DFT results

At the DFT-PBE level, the (001) surface of ZrTiO4 (P21) (10.3 Å film) shows a surface energy σ of 2.09 J/m².
At the PET-MAD-S 1.6 (machine-learned potential) level, a sheet of WTe2 (R3m) (1 layer) (remark: doubtful: it includes the strain energy of another functional's geometry) shows a heat of formation of -0.06 eV per atom.